{"compound": "reaction Ru(Me-amd)2(CO)2* → Ru(Me-amd)2(CO)* + CO* on Ru(0001)", "system": "Me-amd: N,N'-dimethylacetamidinate", "method": "harmonic transition-state theory on r2SCAN+rVV10//rev-vdW-DF2", "remark": "the same calculation in rev-vdW-DF2 missed its lab check on barriers", "log10 of the forward rate constant in s⁻¹ at 200 °C": 7.1, "log10 of the forward rate constant in s⁻¹ at 300 °C": 8.0, "log10 of the forward rate constant in s⁻¹ at 400 °C": 8.7, "base-10 logarithm of the per-site reverse rate constant in s⁻¹ at 300 °C and unit coverages": -3.7, "log10 of the reaction probability per gas-surface collision at 300 °C": 0.0}
{"compound": "the reaction Si2H6* → SiH3SiH2* + H* on Mo(110) precovered with 4.5 N(CH3)2 per nm²", "system": "1.12 nm² cell", "method": "harmonic transition-state theory on r2SCAN+rVV10//rev-vdW-DF2", "remark": "the same calculation in rev-vdW-DF2 missed its lab check on clean surfaces' barriers; it may split as it lands; the saddle is mainly another motion than the bond's breaking", "log10 of the forward rate constant in s⁻¹ at 200 °C": 2.2, "log10 of the forward rate constant in s⁻¹ at 300 °C": 3.7, "log10 of the forward rate constant in s⁻¹ at 400 °C": 4.7}